DFT results

* single hydrogen atom at an oxygen vacancy site in amorphous In-Ga-Zn oxide, cation ratio In:Ga:Zn = 1:3:2, averaged over sites: HSE06 (remark: a learned potential made the glass; not checked against measurements) ΔE‡ of the lowest-barrier hop from H on metal to hydroxyl, defect charge +1 1.27 eV, lowest elementary-step migration energy of metal-bound H to another metal, charge +1 1.72 eV